Relaxed structures from a DFT study of Co(iPr-dad)2 adsorbed on Si-terminated CoSi2(111) precovered with 6.1 H per nm²

They can include metastable forms and reference structures, such as a clean host or a free molecule. Learned potentials proposed many of the starting structures, and made any amorphous part.

A slab (C16Co49H41N4Si96, net moment 0.4 μB), relaxed in rev-vdW-DF2 with the first 72 atoms held:
206
Lattice="13.1029 0 0 -6.5515 11.3475 0 0 0 32.5" pbc="T T F"
Si 4.368 0 6
Si 10.919 0 6
Si 1.092 1.891 6
Si 7.643 1.891 6
Si -2.184 3.783 6
Si 4.368 3.783 6
Si 1.092 5.674 6
Si 7.643 5.674 6
Si -2.184 7.565 6
Si 4.368 7.565 6
Si -5.46 9.456 6
Si 1.092 9.456 6
Co 2.184 0 6.772
Co 8.735 0 6.772
Co -1.092 1.891 6.772
Co 5.46 1.891 6.772
Co 2.184 3.783 6.772
Co 8.735 3.783 6.772
Co -1.092 5.674 6.772
Co 5.459 5.674 6.772
Co -4.368 7.565 6.772
Co 2.184 7.565 6.772
Co -1.092 9.456 6.772
Co 5.459 9.456 6.772
Si 0 0 7.544
Si 6.551 0 7.544
Si 3.276 1.891 7.544
Si 9.827 1.891 7.544
Si 0 3.783 7.544
Si 6.551 3.783 7.544
Si -3.276 5.674 7.544
Si 3.276 5.674 7.544
Si 0 7.565 7.544
Si 6.551 7.565 7.544
Si -3.276 9.456 7.544
Si 3.276 9.456 7.544
Si 2.184 0 9.088
Si 8.735 0 9.088
Si -1.092 1.891 9.088
Si 5.46 1.891 9.088
Si 2.184 3.783 9.088
Si 8.735 3.783 9.088
Si -1.092 5.674 9.088
Si 5.459 5.674 9.088
Si -4.368 7.565 9.088
Si 2.184 7.565 9.088
Si -1.092 9.456 9.088
Si 5.459 9.456 9.088
Co 0 0 9.861
Co 6.551 0 9.861
Co 3.276 1.891 9.861
Co 9.827 1.891 9.861
Co 0 3.783 9.861
Co 6.551 3.783 9.861
Co -3.276 5.674 9.861
Co 3.276 5.674 9.861
Co 0 7.565 9.861
Co 6.551 7.565 9.861
Co -3.276 9.456 9.861
Co 3.276 9.456 9.861
Si 4.368 0 10.633
Si 10.919 0 10.633
Si 1.092 1.891 10.633
Si 7.643 1.891 10.633
Si -2.184 3.783 10.633
Si 4.368 3.783 10.633
Si 1.092 5.674 10.633
Si 7.643 5.674 10.633
Si -2.184 7.565 10.633
Si 4.368 7.565 10.633
Si -5.46 9.456 10.633
Si 1.092 9.456 10.633
Si 0.005 0.008 12.169
Si 6.546 0.001 12.176
Si 3.278 1.888 12.175
Si 9.837 1.897 12.175
Si 0.021 3.789 12.163
Si 6.554 3.789 12.175
Si -3.26 5.677 12.176
Si 3.276 5.689 12.178
Si 0.003 7.569 12.175
Si 6.554 7.578 12.173
Si -3.278 9.444 12.167
Si 3.267 9.476 12.164
Co 7.65 1.891 12.937
Co -2.163 3.786 12.942
Co 4.361 3.787 12.94
Co 7.654 5.688 12.933
Co 4.367 7.588 12.94
Co -2.187 11.338 12.948
Co 10.931 0.013 12.96
Co 1.102 1.89 12.962
Co 1.098 5.689 12.967
Co -2.169 7.56 12.969
Co 1.079 9.463 12.96
Co 7.636 9.467 12.96
Si 8.733 0.003 13.716
Si -1.079 1.901 13.726
Si 5.462 1.894 13.692
Si 2.186 3.797 13.726
Si 8.741 3.789 13.685
Si -1.077 5.675 13.738
Si 5.464 5.683 13.681
Si -4.356 7.569 13.715
Si 2.184 7.584 13.725
Si -1.095 9.449 13.742
Si 5.456 9.469 13.727
Si -4.363 11.345 13.725
Si 4.382 0.011 15.216
Si 10.934 0.028 15.227
Si 1.122 1.866 15.229
Si 7.648 1.881 15.227
Si 4.362 3.775 15.227
Si 10.904 3.783 15.208
Si 7.656 5.687 15.221
Si 4.385 7.564 15.206
Si 1.037 9.441 15.244
Si 7.606 9.453 15.225
Si 1.092 5.743 15.256
Si -2.129 7.522 15.259
Co 5.464 1.888 16.026
Co 8.734 3.783 16.009
Co 5.468 5.673 16
Co 2.188 0.005 16.142
Co -1.088 1.887 16.14
Co 2.161 3.788 16.106
Co -1.088 5.649 16.134
Co -4.352 7.591 16.083
Co 2.201 7.596 16.095
Co 2.197 11.329 16.084
Co -1.097 9.446 16.151
Co 5.464 9.459 16.155
Si 0.006 0.002 16.63
Si 6.549 0.038 16.628
Si 3.326 1.917 16.643
Si 9.794 1.921 16.608
Si -0.004 3.773 16.598
Si 9.789 5.646 16.627
Si 3.325 5.667 16.566
Si 6.552 7.515 16.633
Si -3.273 9.467 16.581
Si 3.279 9.464 16.613
Si 6.554 3.787 16.665
Si 0.014 7.553 16.902
H 1.433 3.755 17.537
H -4.061 8.255 17.502
H 2.52 8.279 17.53
H -1.863 9.479 17.549
H 2.539 10.706 17.524
H -0.697 2.548 17.554
H -0.74 4.969 17.552
H 4.681 9.46 17.565
H -3.983 10.669 17.55
H 1.561 5.712 18.728
H 3.847 6.823 18.76
H -2.545 7.675 18.847
H 8.273 2.033 19.094
H -0.826 6.56 19.128
C 0.023 7.252 19.134
C 1.325 6.645 19.25
H 0.62 11.184 19.271
H 9.472 0.806 19.599
H -1.547 9.864 19.732
C 3.632 6.854 19.848
C 8.564 1.348 19.906
H 5.853 1.825 19.863
H 3.174 4.712 19.896
N 2.219 7.306 19.949
C -2.555 7.97 19.903
N -0.066 8.396 19.935
H 4.884 5.116 20.127
H 5.629 7.602 20.12
H -3.514 8.474 20.094
H 4.386 8.879 20.089
C 7.42 0.377 20.202
C -1.409 8.91 20.282
C 3.857 5.432 20.37
C 4.609 7.861 20.444
H -2.53 7.053 20.515
C 6.171 1.138 20.663
H 8.805 1.959 20.79
Co 1.497 8.878 20.761
H 5.338 0.458 20.882
N 1.292 10.681 21.154
H 3.725 5.367 21.46
H 4.589 7.871 21.542
H 6.38 1.734 21.566
C -1.522 9.198 21.784
H -2.499 9.66 21.997
H -0.732 9.865 22.142
H -1.459 8.255 22.349
C 1.731 11.049 22.363
H 2.928 6.875 22.487
N 2.241 8.819 22.466
H 8.278 0.741 22.699
H 0.481 6.794 22.696
C 2.208 9.982 23.13
C 2.452 7.561 23.201
C 1.103 6.946 23.589
H 1.255 5.974 24.082
H 4.311 8.212 24.148
H 2.499 10.071 24.177
H 0.562 7.61 24.281
C 3.377 7.695 24.411
H 3.632 6.691 24.781
H 2.9 8.236 25.241

A slab (C16Co49H41N4Si96, net moment 1 μB), relaxed in rev-vdW-DF2 with the first 72 atoms held:
206
Lattice="13.1029 0 0 -6.5515 11.3475 0 0 0 32.5" pbc="T T F"
Si 4.368 0 6
Si 10.919 0 6
Si 1.092 1.891 6
Si 7.643 1.891 6
Si -2.184 3.783 6
Si 4.368 3.783 6
Si 1.092 5.674 6
Si 7.643 5.674 6
Si -2.184 7.565 6
Si 4.368 7.565 6
Si -5.46 9.456 6
Si 1.092 9.456 6
Co 2.184 0 6.772
Co 8.735 0 6.772
Co -1.092 1.891 6.772
Co 5.46 1.891 6.772
Co 2.184 3.783 6.772
Co 8.735 3.783 6.772
Co -1.092 5.674 6.772
Co 5.459 5.674 6.772
Co -4.368 7.565 6.772
Co 2.184 7.565 6.772
Co -1.092 9.456 6.772
Co 5.459 9.456 6.772
Si 0 0 7.544
Si 6.551 0 7.544
Si 3.276 1.891 7.544
Si 9.827 1.891 7.544
Si 0 3.783 7.544
Si 6.551 3.783 7.544
Si -3.276 5.674 7.544
Si 3.276 5.674 7.544
Si 0 7.565 7.544
Si 6.551 7.565 7.544
Si -3.276 9.456 7.544
Si 3.276 9.456 7.544
Si 2.184 0 9.088
Si 8.735 0 9.088
Si -1.092 1.891 9.088
Si 5.46 1.891 9.088
Si 2.184 3.783 9.088
Si 8.735 3.783 9.088
Si -1.092 5.674 9.088
Si 5.459 5.674 9.088
Si -4.368 7.565 9.088
Si 2.184 7.565 9.088
Si -1.092 9.456 9.088
Si 5.459 9.456 9.088
Co 0 0 9.861
Co 6.551 0 9.861
Co 3.276 1.891 9.861
Co 9.827 1.891 9.861
Co 0 3.783 9.861
Co 6.551 3.783 9.861
Co -3.276 5.674 9.861
Co 3.276 5.674 9.861
Co 0 7.565 9.861
Co 6.551 7.565 9.861
Co -3.276 9.456 9.861
Co 3.276 9.456 9.861
Si 4.368 0 10.633
Si 10.919 0 10.633
Si 1.092 1.891 10.633
Si 7.643 1.891 10.633
Si -2.184 3.783 10.633
Si 4.368 3.783 10.633
Si 1.092 5.674 10.633
Si 7.643 5.674 10.633
Si -2.184 7.565 10.633
Si 4.368 7.565 10.633
Si -5.46 9.456 10.633
Si 1.092 9.456 10.633
Si 0.002 0.009 12.17
Si 3.282 1.889 12.175
Si 9.837 1.898 12.173
Si 0.022 3.789 12.162
Si 6.556 3.788 12.176
Si -3.265 5.679 12.175
Si 3.282 5.688 12.173
Si 0.005 7.57 12.171
Si 6.548 7.578 12.174
Si -3.281 9.449 12.164
Si 3.269 9.474 12.162
Si -0.003 11.345 12.174
Co 7.651 1.886 12.939
Co -2.164 3.788 12.938
Co 4.364 3.79 12.943
Co 7.651 5.689 12.939
Co 4.363 7.585 12.949
Co -2.187 11.339 12.949
Co 10.927 0.012 12.963
Co 1.104 1.89 12.961
Co 1.105 5.689 12.962
Co -2.173 7.565 12.962
Co 1.085 9.461 12.968
Co 7.634 9.467 12.959
Si 8.738 0.007 13.721
Si -1.08 1.903 13.721
Si 5.464 1.896 13.693
Si 2.192 3.79 13.72
Si 8.741 3.79 13.683
Si -1.08 5.674 13.72
Si 5.467 5.682 13.697
Si -4.365 7.571 13.711
Si 2.188 7.581 13.73
Si -1.098 9.454 13.732
Si 5.453 9.467 13.728
Si -4.363 11.345 13.725
Si 4.38 0.014 15.217
Si 10.927 0.037 15.231
Si 1.124 1.868 15.228
Si 7.654 1.877 15.231
Si 4.357 3.784 15.234
Si 10.898 3.786 15.205
Si 1.125 5.7 15.231
Si 7.666 5.689 15.236
Si -2.178 7.517 15.236
Si 4.378 7.55 15.216
Si 1.056 9.468 15.237
Si 7.604 9.453 15.226
Co 5.464 1.89 16.021
Co 8.735 3.783 15.997
Co 5.466 5.675 16.023
Co 2.188 0.004 16.142
Co -1.086 1.895 16.123
Co 2.165 3.784 16.112
Co -1.086 5.658 16.113
Co -4.356 7.599 16.085
Co 2.191 7.569 16.149
Co 5.454 9.458 16.147
Co 2.198 11.325 16.111
Co -1.097 9.452 16.153
Si 0.001 0.004 16.611
Si 6.547 0.05 16.648
Si 3.328 1.914 16.643
Si 9.79 1.932 16.634
Si 0.001 3.786 16.599
Si 6.555 3.782 16.648
Si 3.329 5.656 16.648
Si 6.548 7.521 16.631
Si 0.002 7.557 16.607
Si -3.279 9.465 16.596
Si 3.277 9.456 16.617
Si 9.792 5.647 16.706
H -0.698 2.567 17.528
H 1.429 3.786 17.541
H -0.734 4.986 17.542
H -4.058 8.246 17.52
H 2.563 10.703 17.549
H 2.563 8.242 17.566
H -1.881 9.445 17.564
H 4.685 9.458 17.563
H -3.99 10.675 17.555
H 8.316 6.084 18.942
H -2.586 7.448 18.901
H -0.163 6.949 19.027
H 7.566 3.907 19.097
H 0.636 1.11 19.273
H 11.453 2.109 19.356
C 9.253 5.706 19.367
C -2.664 6.475 19.394
H 9 1.922 19.451
H 5.061 11.049 19.619
H 0.693 2.773 19.91
H 0.868 4.942 19.991
C 0.332 1.755 20.113
C 8.052 3.765 20.086
N 9.29 4.556 20.061
N -1.651 5.962 20.096
C -0.384 6.709 20.093
H 7.403 1.709 20.209
C 11.913 1.733 20.284
C 8.341 2.283 20.255
H -1.306 8.661 20.449
C 11.409 0.305 20.517
C 0.751 5.84 20.613
H 1.7 6.397 20.593
H 10.328 0.286 20.707
H 0.449 8.605 20.735
C -0.489 8.038 20.844
H 0.829 1.387 21.024
H 6.882 5.346 21.039
H 6.139 3.728 21.108
Co -2.229 4.442 21.093
H 8.83 2.092 21.223
C 7.093 4.274 21.166
N 11.509 2.684 21.334
H 5.372 11.17 21.362
H 0.553 5.519 21.649
H -0.668 7.869 21.916
H 7.526 4.114 22.166
H -2.984 7.063 22.319
C -1.356 2.381 22.615
H 8.678 6.082 22.668
H 12.189 1.43 22.918
N -2.239 4.481 22.962
C -3.552 6.569 23.12
C -1.727 3.377 23.522
H -0.821 6.682 23.729
H -3.907 7.341 23.818
C -2.679 5.563 23.86
C -1.467 6.246 24.505
H -1.634 3.274 24.607
H 9.819 5.096 24.662
H -0.866 5.533 25.086
H -1.795 7.052 25.177

A slab (C16Co49H41N4Si96, net moment 0.7 μB), relaxed in rev-vdW-DF2 with the first 72 atoms held:
206
Lattice="13.1029 0 0 -6.5515 11.3475 0 0 0 32.5" pbc="T T F"
Si 4.368 0 6
Si 10.919 0 6
Si 1.092 1.891 6
Si 7.643 1.891 6
Si -2.184 3.783 6
Si 4.368 3.783 6
Si 1.092 5.674 6
Si 7.643 5.674 6
Si -2.184 7.565 6
Si 4.368 7.565 6
Si -5.46 9.456 6
Si 1.092 9.456 6
Co 2.184 0 6.772
Co 8.735 0 6.772
Co -1.092 1.891 6.772
Co 5.46 1.891 6.772
Co 2.184 3.783 6.772
Co 8.735 3.783 6.772
Co -1.092 5.674 6.772
Co 5.459 5.674 6.772
Co -4.368 7.565 6.772
Co 2.184 7.565 6.772
Co -1.092 9.456 6.772
Co 5.459 9.456 6.772
Si 0 0 7.544
Si 6.551 0 7.544
Si 3.276 1.891 7.544
Si 9.827 1.891 7.544
Si 0 3.783 7.544
Si 6.551 3.783 7.544
Si -3.276 5.674 7.544
Si 3.276 5.674 7.544
Si 0 7.565 7.544
Si 6.551 7.565 7.544
Si -3.276 9.456 7.544
Si 3.276 9.456 7.544
Si 2.184 0 9.088
Si 8.735 0 9.088
Si -1.092 1.891 9.088
Si 5.46 1.891 9.088
Si 2.184 3.783 9.088
Si 8.735 3.783 9.088
Si -1.092 5.674 9.088
Si 5.459 5.674 9.088
Si -4.368 7.565 9.088
Si 2.184 7.565 9.088
Si -1.092 9.456 9.088
Si 5.459 9.456 9.088
Co 0 0 9.861
Co 6.551 0 9.861
Co 3.276 1.891 9.861
Co 9.827 1.891 9.861
Co 0 3.783 9.861
Co 6.551 3.783 9.861
Co -3.276 5.674 9.861
Co 3.276 5.674 9.861
Co 0 7.565 9.861
Co 6.551 7.565 9.861
Co -3.276 9.456 9.861
Co 3.276 9.456 9.861
Si 4.368 0 10.633
Si 10.919 0 10.633
Si 1.092 1.891 10.633
Si 7.643 1.891 10.633
Si -2.184 3.783 10.633
Si 4.368 3.783 10.633
Si 1.092 5.674 10.633
Si 7.643 5.674 10.633
Si -2.184 7.565 10.633
Si 4.368 7.565 10.633
Si -5.46 9.456 10.633
Si 1.092 9.456 10.633
Si 0.003 0.009 12.17
Si 6.548 0.009 12.172
Si 3.271 1.914 12.162
Si 9.822 1.883 12.165
Si 0 3.784 12.174
Si 6.554 3.788 12.17
Si -3.274 5.671 12.175
Si 3.288 5.682 12.175
Si 0.003 7.569 12.176
Si 6.57 7.573 12.162
Si -3.274 9.47 12.176
Si 3.288 9.46 12.174
Co 4.364 0.023 12.946
Co 10.919 3.776 12.942
Co 1.102 5.672 12.941
Co -2.191 7.57 12.942
Co 4.389 7.572 12.949
Co 1.1 9.469 12.936
Co 1.087 1.899 12.964
Co 7.633 1.895 12.959
Co 4.377 3.798 12.968
Co 7.648 5.674 12.959
Co -5.453 9.474 12.962
Co 4.378 11.345 12.965
Si 2.188 0.018 13.726
Si 8.737 0.002 13.714
Si 5.454 1.904 13.729
Si 12.007 1.894 13.727
Si 2.187 3.792 13.722
Si 8.739 3.78 13.715
Si -1.09 5.679 13.693
Si 5.473 5.686 13.732
Si -4.364 7.571 13.716
Si 2.189 7.571 13.691
Si -1.09 9.461 13.686
Si 5.472 9.457 13.729
Si 1.055 1.904 15.233
Si 7.602 1.881 15.226
Si -2.174 3.808 15.211
Si 4.381 3.82 15.237
Si 7.678 5.648 15.231
Si 1.094 5.662 15.233
Si -2.204 7.549 15.239
Si 4.352 7.568 15.217
Si -5.441 9.486 15.231
Si 1.098 9.467 15.227
Si -2.168 11.341 15.211
Si 4.382 11.31 15.232
Co -1.093 5.674 16.021
Co 2.181 7.565 16.014
Co -1.091 9.454 16.004
Co 2.189 0.01 16.138
Co 8.746 0.022 16.103
Co -1.091 1.892 16.142
Co 2.197 3.761 16.112
Co 8.742 3.775 16.103
Co 5.462 5.682 16.149
Co 8.702 7.567 16.093
Co 5.459 1.893 16.156
Co 5.461 9.454 16.15
Si 0.004 0.002 16.628
Si 3.279 1.892 16.615
Si 9.834 1.89 16.582
Si -0.008 3.839 16.648
Si 6.561 3.79 16.619
Si 3.236 5.705 16.63
Si 6.558 7.569 16.623
Si -3.232 9.442 16.594
Si 3.233 9.429 16.634
Si -0.007 11.292 16.642
Si -3.242 5.701 16.715
Si 0 7.567 16.665
H 9.106 0.663 17.532
H 2.555 3.131 17.547
H 9.145 3.116 17.504
H 2.563 0.672 17.558
H 4.681 1.9 17.57
H 11.231 1.893 17.552
H 5.866 6.338 17.56
H 7.996 7.554 17.55
H 5.871 8.8 17.563
H -3.101 8.763 18.755
H 7.968 2.634 19.078
H -2.037 6.401 19.171
H 3.497 7.156 19.203
H 9.902 4.116 19.492
C -3.032 6.301 19.613
H 4.881 8.216 19.573
H 5.494 5.785 19.684
C 9.436 5.057 19.786
H -5.183 9.563 19.826
C -3.195 8.694 19.869
H -3.857 10.749 19.929
C 4.196 7.466 19.995
H -1.425 9.927 20.039
N -3.703 7.346 20.131
H -1.073 8.191 20.082
C 8.014 2.597 20.174
C -4.2 9.763 20.28
H 3.352 4.834 20.389
N 8.24 5.119 20.389
C -1.788 8.958 20.415
H 7.363 1.775 20.506
H 9.043 2.349 20.481
H 6.476 4.041 20.492
C 4.973 6.261 20.53
C 7.523 3.897 20.807
H 3.61 7.944 20.795
Co 7.849 6.826 21.055
C 4.029 5.23 21.162
H -4.331 9.809 21.371
N 6.034 6.709 21.451
H -1.78 8.985 21.515
H 4.584 4.389 21.602
H 3.409 5.682 21.95
C 7.551 3.783 22.337
C 5.679 7.302 22.596
H 6.941 2.926 22.662
H 8.585 3.622 22.682
H -3.02 6.043 22.695
N 7.944 7.641 22.738
H 7.164 4.694 22.812
H -3.284 8.504 22.773
H 4.638 7.406 22.907
C 6.76 7.792 23.34
C -3.897 7.889 23.45
C -3.159 6.561 23.654
H -2.17 6.74 24.102
H 9.368 5.904 24.324
H 6.652 8.236 24.329
H -4.578 9.601 24.632
C -4.044 8.649 24.767
H -3.043 8.876 25.16
H -4.571 8.053 25.527

A slab (C16Co49H41N4Si96, net moment 1 μB), relaxed in rev-vdW-DF2 with the first 72 atoms held:
206
Lattice="13.1029 0 0 -6.5515 11.3475 0 0 0 32.5" pbc="T T F"
Si 4.368 0 6
Si 10.919 0 6
Si 1.092 1.891 6
Si 7.643 1.891 6
Si -2.184 3.783 6
Si 4.368 3.783 6
Si 1.092 5.674 6
Si 7.643 5.674 6
Si -2.184 7.565 6
Si 4.368 7.565 6
Si -5.46 9.456 6
Si 1.092 9.456 6
Co 2.184 0 6.772
Co 8.735 0 6.772
Co -1.092 1.891 6.772
Co 5.46 1.891 6.772
Co 2.184 3.783 6.772
Co 8.735 3.783 6.772
Co -1.092 5.674 6.772
Co 5.459 5.674 6.772
Co -4.368 7.565 6.772
Co 2.184 7.565 6.772
Co -1.092 9.456 6.772
Co 5.459 9.456 6.772
Si 0 0 7.544
Si 6.551 0 7.544
Si 3.276 1.891 7.544
Si 9.827 1.891 7.544
Si 0 3.783 7.544
Si 6.551 3.783 7.544
Si -3.276 5.674 7.544
Si 3.276 5.674 7.544
Si 0 7.565 7.544
Si 6.551 7.565 7.544
Si -3.276 9.456 7.544
Si 3.276 9.456 7.544
Si 2.184 0 9.088
Si 8.735 0 9.088
Si -1.092 1.891 9.088
Si 5.46 1.891 9.088
Si 2.184 3.783 9.088
Si 8.735 3.783 9.088
Si -1.092 5.674 9.088
Si 5.459 5.674 9.088
Si -4.368 7.565 9.088
Si 2.184 7.565 9.088
Si -1.092 9.456 9.088
Si 5.459 9.456 9.088
Co 0 0 9.861
Co 6.551 0 9.861
Co 3.276 1.891 9.861
Co 9.827 1.891 9.861
Co 0 3.783 9.861
Co 6.551 3.783 9.861
Co -3.276 5.674 9.861
Co 3.276 5.674 9.861
Co 0 7.565 9.861
Co 6.551 7.565 9.861
Co -3.276 9.456 9.861
Co 3.276 9.456 9.861
Si 4.368 0 10.633
Si 10.919 0 10.633
Si 1.092 1.891 10.633
Si 7.643 1.891 10.633
Si -2.184 3.783 10.633
Si 4.368 3.783 10.633
Si 1.092 5.674 10.633
Si 7.643 5.674 10.633
Si -2.184 7.565 10.633
Si 4.368 7.565 10.633
Si -5.46 9.456 10.633
Si 1.092 9.456 10.633
Si 0.005 0.007 12.171
Si 6.546 -0.001 12.173
Si 3.281 1.898 12.177
Si 9.836 1.892 12.172
Si 0.018 3.785 12.166
Si 6.558 3.791 12.174
Si -3.271 5.68 12.178
Si 3.285 5.686 12.172
Si -0.001 7.57 12.175
Si 6.556 7.577 12.171
Si -3.282 9.461 12.159
Si 3.274 9.466 12.165
Co 7.651 1.885 12.936
Co -2.171 3.782 12.935
Co 1.106 5.684 12.948
Co 10.929 0.011 12.96
Co 1.1 1.891 12.966
Co 4.368 3.797 12.952
Co 7.646 5.691 12.953
Co -2.186 7.577 12.951
Co 4.376 7.573 12.951
Co -5.46 9.466 12.964
Co 1.083 9.461 12.961
Co -2.187 11.346 12.951
Si 2.19 0.006 13.731
Si 8.738 0 13.716
Si -1.082 1.902 13.727
Si 5.463 1.902 13.697
Si 2.191 3.791 13.722
Si 8.739 3.787 13.689
Si -1.083 5.677 13.698
Si 5.466 5.68 13.725
Si -4.364 7.571 13.726
Si 2.189 7.576 13.714
Si -1.099 9.459 13.729
Si 5.458 9.464 13.723
Si 4.386 0.017 15.22
Si 10.924 0.04 15.227
Si 1.102 1.885 15.243
Si 7.666 1.855 15.214
Si 4.355 3.802 15.243
Si 10.897 3.779 15.207
Si 1.124 5.704 15.227
Si 7.66 5.681 15.241
Si -2.177 7.54 15.222
Si 4.378 7.537 15.217
Si 1.048 9.463 15.233
Si 7.619 9.458 15.228
Co 5.465 1.908 16.025
Co 8.721 3.781 16.012
Co -1.084 5.662 16.028
Co 12.009 1.887 16.142
Co 2.169 3.776 16.1
Co 5.454 5.693 16.119
Co -4.359 7.58 16.134
Co 2.201 7.588 16.092
Co 5.461 9.46 16.125
Co -4.358 11.342 16.147
Co 2.195 11.328 16.109
Co -1.095 9.458 16.152
Si 0.006 0.005 16.613
Si 6.544 0.055 16.646
Si 3.321 1.907 16.624
Si 9.791 1.932 16.648
Si -0.031 3.827 16.64
Si 9.841 5.629 16.644
Si -0.008 7.522 16.616
Si 6.557 7.562 16.614
Si -3.267 9.455 16.619
Si 3.276 9.459 16.596
Si 6.584 3.742 16.656
Si 3.264 5.672 16.717
H 1.438 3.69 17.522
H 5.86 5.051 17.513
H 2.592 8.224 17.526
H 4.68 9.45 17.53
H 2.559 10.69 17.54
H -0.715 2.566 17.554
H -3.981 8.219 17.56
H -1.861 9.451 17.572
H -3.976 10.682 17.563
H 1.513 5.355 18.891
H 3.72 3.995 18.984
H 0.848 7.721 19.005
H 7.008 6.252 19.341
H 5.675 11.106 19.329
C 2.414 5.726 19.386
H 5.749 8.609 19.373
H 5.868 4.008 19.521
C 3.608 4.971 19.469
H -5.248 9.823 19.609
H 2.153 9.575 19.958
H 4.162 10.436 19.989
N 2.399 6.866 20.101
C 1.156 7.651 20.071
N 4.574 5.487 20.229
C 5.241 10.543 20.17
H 7.966 5.065 20.261
C 7.037 5.655 20.265
C 5.918 9.175 20.304
C 5.829 4.73 20.361
H -0.158 5.942 20.445
C 7.429 9.332 20.498
H 0.473 9.652 20.546
H 7.925 8.36 20.624
C 1.403 9.064 20.579
H -0.916 7.53 20.695
C 0.016 6.96 20.825
H 7.053 6.341 21.124
H 5.38 11.136 21.087
Co 3.961 7.04 21.152
N 5.262 8.39 21.367
H -5.438 9.962 21.369
H 1.771 9.047 21.618
H 5.017 3.221 21.711
H 6.792 3.368 21.744
C 5.853 3.934 21.667
H 0.238 6.898 21.901
H 1.923 5.263 22.408
H 5.784 4.617 22.529
C 5.421 8.762 22.642
H 3.397 4.364 22.824
H 6.066 9.594 22.932
N 3.929 7.044 23.027
C 2.587 4.976 23.236
C 4.692 8.005 23.564
H 1.331 7.416 23.757
H 2.011 4.363 23.944
C 3.129 6.212 23.944
C 1.992 7.041 24.553
H 4.737 8.165 24.645
H 3.8 5.884 24.762
H 2.377 7.906 25.11
H 1.394 6.424 25.239
